First-principles data

At the hybrid DFT (HSE06) level, a Rh substitutional on Al in monoclinic yttrium aluminum nitride (YAl₃N₄) (space group Cm) (ordered alloy, Wyckoff position 2a, coordinated by 4 N at an average distance of 1.95 Å) shows a distance from the Rh atom to its nearest neighbour, N (charge +2) of 1.79 Å, a displacement of the Rh atom from the lattice site (charge +2) of 0.57 Å, a distance from the Rh atom to its nearest neighbour, N (charge +1) of 1.89 Å, a displacement of the Rh atom from the lattice site (charge +1) of 0.12 Å, a distance from the Rh atom to its nearest neighbour, N (charge 0) of 1.96 Å and a displacement of the Rh atom from the lattice site (charge 0) of 0.19 Å.